First-principles data

Crystal; Symmetry; Case; Method; Remark; Result
lutetium-doped wurtzite AlN (16.7% of cation sites); -; (0001)-oriented film at -2% biaxial strain, single Al40Lu8N48 special quasirandom structure, lowest unconstrained polarization-switching path found for 48 formula units; r2SCAN+rVV10; -; "volume per cation site at the transition state 22.60 Å3; saddle-point c/a ratio 1.681; calculated VBM–CBM gap (at the transition state) 3.65 eV"
Zn at the [1-210](20-21) STGB in hcp Ru (tilt axis [1-210], boundary plane (20-21)); -; 1 solute atom per 0.72 nm²; r2SCAN; "only its sign was checked against measurements; the host has moments that may be an artifact"; "Δ(2γ_int) per solute atom in the Rice-Wang model, solute at its most stable site on either fracture surface (negative = embrittling) -0.82 eV; areal change in separation energy caused by the solute, for the most favorable site on either fracture surface -0.18 J/m^2"
hcp Mg; P6_3/mmc, no. 194; -; PBEsol + Boltzmann transport with electron-phonon scattering; -; "phonon-limited electrical resistivity along a at 295 K 3.95 μΩ cm; phonon-limited electrical resistivity along c at 295 K 3.35 μΩ cm; phonon-limited resistivity 3/Tr(σ) at 295 K 3.73 μΩ cm; phonon-limited electron mean free path at 295 K, calculated as ρλ divided by the phonon-limited resistivity 25.2 nm"
intermediate in the aqueous cleavage of the Si-O bond of Si(OH)-O at a corner of the cube Si8O12, whose other corners bear H (a cluster model of SiO2) by F⁻; -; "3 further explicit waters, etchant at 1 mol/L, associative path; at this point: adduct"; ωB97M-V/SMD//B3LYP-D4; -; "Si–O(leaving group) Wiberg bond index 0.69; IAO partial charge of the central Si 1.89 e; IAO charge on the leaving O -1.01 e; Wiberg bond order of the new Si–F bond 0.32"